Computed values

At the GLLB-SC level, Li8HfO6 (R-3) (+1% biaxial strain in the (0001) plane) shows a m_e* of 0.67 m_e.